Computed values

Formula; Symmetry; Case; Functional; Result
In5P3Sb2; Imm2; -; r²SCAN; volume per atom 29.2 A^3/atom
ordered SrTe0.8Se0.2; C2/m, #12; -; HSE; computed minimum direct band gap 3.010 eV
La6SbBi5; C2/m, #12; +0.75% uniaxial deformation along [100]; vdW-DF; density of states within about 0.4 eV of the Fermi energy 0.192 states/eV per atom
Zn2CdBe4STe6; Cm; -; GGA-PBEsol; volume per atom 23.8 A^3/atom